Compound & Symmetry & System & Theory & Remark & Result \\
\hline
Au3Ag2In3 & C2/m & neutral Au-on-In antisite (next to 3 Ag, 5 Au and 2 In), 24-atom cell, from the pure elements & OFR2 & doubtful: it includes the strain energy of another functional's geometry & E$_{form}$ 0.38 eV \\
Ge$_{5}$SiC & Imm2 & In-on-Ge substitution (In$_{Ge}$) (site 7 of 10), doped with 5% indium & HSE06 hybrid DFT & - & DOS within ~0.4 eV of E$_{F}$ 0.087 states/eV per atom \\
PdNiF$_{2}$ & R$\bar{3}$m & - & DFT (PBEsol) & - & ΔE$_{f}$ -0.73 eV/atom \\
MoReS$_{2}$Se$_{2}$ & Pm & two-dimensional (2D) nanosheet, number of layers: 2 & TASK & - & work function 4.17 eV \\
CuAuO$_{2}$ & P6$_{3}$/mmc & (10$\bar{1}$0) facet, slab thickness = 12.9 Å & HSE06 hybrid DFT & doubtful: it includes the strain energy of another functional's geometry & surface energy 0.46 J/m^2 \\
Ta4V3 & P6/mmm & neutral Ta vacancy (14-fold site), 28-atom cell & r2SCAN meta-GGA & - & DOS within ~0.4 eV of E$_{F}$ 1.032 states/eV per atom \\
NbCl$_{3}$Br & C2/m & - & rev-vdW-DF2 & - & B$_{0}$ 18 GPa \\
LiSbS & P21/m & (100) surface, 8.8 Å film & HSEsol & - & computed E$_{g}$ 1.05 eV \\
Ti$_{2}$O$_{3}$ & Immm & Zr-on-Ti substitution (Zr$_{Ti}$), doped with 12.5% zirconium & GFN1-xTB (tight binding) & - & DOS within ~0.4 eV of E$_{F}$ 1.323 states/eV per atom \\
MnCuGa & - & film, in (11$\bar{2}$0) orientation,, thickness ~8 Å, Ni replacing the outermost Cu atoms & r2SCAN meta-GGA & - & magnetization M 1.38 μ_B/atom \\
TiSiC$_{2}$ & P$\bar{4}$m2 & P-on-C substitution (P$_{C}$), doped with 12.5% phosphorus & DFT (PBEsol) & doubtful & total magnetization of the cell 0.184 μ_B; highest spin moment of any atom 0.026 μ_B \\
ScIrGa & Pnma & Pb substituting for Ga, 1 in 8 & r2SCAN+SOC & - & DOS within ~0.4 eV of E$_{F}$ 0.487 states/eV per atom \\